DFT results

crystal & symmetry & system & theory & result & observed \\
\hline
SnSi5(11-20) & P3m1, no. 156 & hydrogen-terminated film, 4.0 Å thick & PW91 & ionisation energy 5.16 eV & - \\
MgCd2S3 & Imm2, no. 44 & - & r2SCAN & volume per atom 24.4 A^3/atom & - \\
Gd2O3 & - & (0001) slab, roughly 12 Å in thickness, outermost O sites occupied by Se & PBEsol & largest local magnetic moment (spin contribution) 6.777 μB & - \\
ordered Hf0.5Ti0.5O2 & I4_1md, no. 109 & - & PBEsol & lattice parameter a 6.681 Å; c 6.165 Å; calculated density 7.009 g/cm³; ⟨dNN⟩ 1.968 Å; smallest interatomic separation 1.939 Å & Hf0.5Ti0.5O2 (Pbcn): density = 7.21 g/cm³ \\
WSeTe & - & Bi substituting for W in a sheet, 1 in 12 & r2SCAN & ionisation energy 4.86 eV & - \\
WTaTe4 & P-6m2, no. 187 & Nb at the W position (Nb_W), 1 of 4 replaced & rev-vdW-DF2 & substitution energy E_sub -1.21 eV & - \\
In2S3 & R-3c & (0001) surface, 11.7 Å film & PBE & ionisation energy 6.71 eV & - \\
NbSe2 & - & As at the Se position (As_Se) in a sheet, doped with 12.5% arsenic, biaxially strained in-plane by -0.75% & LDA & near-Fermi-level density of states (DOS, window half-width ≈ 0.4 eV) 0.787 states/eV per atom & - \\